Simulation summary

Compound & Space group & Functional & Result \\
\hline
rhombohedral Co$_{14}$Fe$_3$Y$_2$ & R$\bar{3}$m & r²SCAN & net moment 1.64 μB per atom \\
monoclinic Eu$_2$SiO$_4$ & P2$_1$/m & r²SCAN+U, with Eu²⁺ and U = 5 eV & position of the lowest empty 4f level by r2SCAN+U 12.8 eV; position of the highest filled 4f level by r2SCAN+U 2.3 eV \\